Simulation summary

HgCs2GeTe4 (I-42m, #121); PBEsol, with the gap widened to HSE06's; ion-clamped dielectric constant (E_g increased to the HSE06 value): 6.7; static dielectric constant ε_0 with a scissor correction to the HSE06 gap: 10.7